monoclinic TaAs2 (tantalum diarsenide) (C2/m, monoclinic), (001) face, 13.5-Å-thick slab; DFT (r2SCAN) (remark: doubtful: it includes the strain energy of another functional's geometry); surface formation energy 1.9 J m-2
D022 niobium trialuminide(100) surface, 5.7-Å-thick slab; DFT-PBEsol; average distance from each atom to its closest neighbor 2.696 Å; slab thickness between the outermost nuclei 3.867 Å; minimum atomic pair distance r_min 2.668 Å
monoclinic HfTiGeSi3(100) surface (C2, monoclinic), 8.6-Å-thick slab; DFT (r2SCAN); density of states within about 0.2 eV of the Fermi energy 0.416 states/eV per atom
cubic strontium hafnium oxide, vanadium atom occupying a hafnium lattice site, 1 out of 8; DFT (r2SCAN) (remark: doubtful: the cell's symmetry or starting geometry may have kept it from a lower structure); mean dopant-site bond length (CN = 6) 1.968 Å
tetragonal Ge2Si (I-4m2, tetragonal), tin atom occupying a germanium lattice site (next to 4 Ge), 1 out of 20; PET-OMAD-S (machine-learned potential); substitutional energy 0.3 eV
monoclinic MoReS3Se (Pm, monoclinic); PBE+D3(BJ); a 5.487 Å; b-axis lattice constant 3.135 Å; unit-cell edge length c 12.30 Å; lattice parameter β (conventional cell) 90.54 deg
monoclinic TlAlPAs(010) surface (Pm, monoclinic), 14.6-Å-thick slab; DFT (LDA); conduction band minimum below the vacuum level 4.6 eV
ZrTi2N3 (P-3m1), Bi substituting for Zr, 1 in 4; vdW-DF2 (remark: doubtful: it includes the strain energy of another functional's geometry); substitutional energy 8.1 eV
VWN2 (Pmm2), Ti substituting for V, 1 in 8; DFT-PBEsol; density of states within about 0.4 eV of the Fermi energy 0.408 states/eV per atom
rock-salt zinc monoxide (Fm-3m, cubic); HSE06@PBE; calculated min. direct gap 3.438 eV; vs observed: ZnO (adamantine, P63mc): band gap 3.3 eV (300 K)
ZrTa4C5 (C2/m), (100) surface, 9.1 Å film; DFT-PBEsol; work function 4.5 eV; vs observed: Ta0.8Zr0.2C (alloy): work function 4.01 eV (polycrystal, 1800 K, effective work function for A = 120 A/cm2/K2, vacuum hot-pressed, thermionic emission)
rock-salt lanthanum monoxide (Fm-3m, cubic), nitrogen atom occupying an oxygen lattice site, 1 out of 16; AM05; density of states within about 0.4 eV of the Fermi energy 0.433 states/eV per atom